Calculated properties

Co₃InSn₅ in No. 191 | DFT (r2SCAN) | ratio of absorption cross-section to particle volume for a small sphere suspended in water at wavelengths of 400 to 700 nm: 11 μm²/μm³ | ratio of absorption cross-section to particle volume for a small sphere suspended in water at wavelengths of 700 to 1350 nm: 3.5 μm²/μm³
HfTi₃Fe₄ in No. 123 | DFT (r2SCAN) | ratio of absorption cross-section to particle volume for a small sphere suspended in water at wavelengths of 400 to 700 nm: 6.8 μm²/μm³ | ratio of absorption cross-section to particle volume for a small sphere suspended in water at wavelengths of 700 to 1350 nm: 2.7 μm²/μm³
CaPb₂As₂ in No. 166 | r²SCAN+rVV10 | ratio of absorption cross-section to particle volume for a small sphere suspended in water at wavelengths of 400 to 700 nm: 5.1 μm²/μm³ | ratio of absorption cross-section to particle volume for a small sphere suspended in water at wavelengths of 700 to 1350 nm: 1.4 μm²/μm³
ScRhCu₂ in No. 139 | DFT (r2SCAN) | ratio of absorption cross-section to particle volume for a small sphere suspended in water at wavelengths of 400 to 700 nm: 9.7 μm²/μm³ | ratio of absorption cross-section to particle volume for a small sphere suspended in water at wavelengths of 700 to 1350 nm: 5.8 μm²/μm³
Ta₈Ir in No. 139 | DFT (r2SCAN) | ratio of absorption cross-section to particle volume for a small sphere suspended in water at wavelengths of 400 to 700 nm: 14 μm²/μm³ | ratio of absorption cross-section to particle volume for a small sphere suspended in water at wavelengths of 700 to 1350 nm: 4.2 μm²/μm³
VRhGe in No. 129 | DFT (r2SCAN) | ratio of absorption cross-section to particle volume for a small sphere suspended in water at wavelengths of 400 to 700 nm: 11 μm²/μm³ | ratio of absorption cross-section to particle volume for a small sphere suspended in water at wavelengths of 700 to 1350 nm: 2.8 μm²/μm³
SrIn₂Bi₂ in No. 63 | r²SCAN+rVV10 | ratio of absorption cross-section to particle volume for a small sphere suspended in water at wavelengths of 400 to 700 nm: 13 μm²/μm³ | ratio of absorption cross-section to particle volume for a small sphere suspended in water at wavelengths of 700 to 1350 nm: 4.0 μm²/μm³
Mn₂CoAu in No. 123 | DFT (r2SCAN) | ratio of absorption cross-section to particle volume for a small sphere suspended in water at wavelengths of 400 to 700 nm: 14 μm²/μm³ | ratio of absorption cross-section to particle volume for a small sphere suspended in water at wavelengths of 700 to 1350 nm: 5.5 μm²/μm³
CaYRhPt in No. 99 | DFT (r2SCAN) | ratio of absorption cross-section to particle volume for a small sphere suspended in water at wavelengths of 400 to 700 nm: 30 μm²/μm³ | ratio of absorption cross-section to particle volume for a small sphere suspended in water at wavelengths of 700 to 1350 nm: 4.1 μm²/μm³
Pd₂InGa₅ in No. 71 | DFT (r2SCAN) | ratio of absorption cross-section to particle volume for a small sphere suspended in water at wavelengths of 400 to 700 nm: 11 μm²/μm³ | ratio of absorption cross-section to particle volume for a small sphere suspended in water at wavelengths of 700 to 1350 nm: 2.8 μm²/μm³
LiZr₅P₆ in No. 12 | DFT (r2SCAN) | ratio of absorption cross-section to particle volume for a small sphere suspended in water at wavelengths of 400 to 700 nm: 13 μm²/μm³ | ratio of absorption cross-section to particle volume for a small sphere suspended in water at wavelengths of 700 to 1350 nm: 10 μm²/μm³
half-Heusler ErAuPb | DFT (r2SCAN) | ratio of absorption cross-section to particle volume for a small sphere suspended in water at wavelengths of 400 to 700 nm: 12 μm²/μm³ | ratio of absorption cross-section to particle volume for a small sphere suspended in water at wavelengths of 700 to 1350 nm: 2.0 μm²/μm³
SrMg₃Ir in No. 129 | DFT (r2SCAN) | ratio of absorption cross-section to particle volume for a small sphere suspended in water at wavelengths of 400 to 700 nm: 17 μm²/μm³ | ratio of absorption cross-section to particle volume for a small sphere suspended in water at wavelengths of 700 to 1350 nm: 14 μm²/μm³
SrMgIrO6 in P312 | DFT (r2SCAN) | ratio of absorption cross-section to particle volume for a small sphere suspended in water at wavelengths of 400 to 700 nm: 38 μm²/μm³ | ratio of absorption cross-section to particle volume for a small sphere suspended in water at wavelengths of 700 to 1350 nm: 3.3 μm²/μm³
Mn₄GaAlC₂ in No. 187 | DFT (r2SCAN) | ratio of absorption cross-section to particle volume for a small sphere suspended in water at wavelengths of 400 to 700 nm: 12 μm²/μm³ | ratio of absorption cross-section to particle volume for a small sphere suspended in water at wavelengths of 700 to 1350 nm: 4.3 μm²/μm³
Ti₄C₂P in No. 63 | DFT (r2SCAN) | ratio of absorption cross-section to particle volume for a small sphere suspended in water at wavelengths of 400 to 700 nm: 13 μm²/μm³ | ratio of absorption cross-section to particle volume for a small sphere suspended in water at wavelengths of 700 to 1350 nm: 5.9 μm²/μm³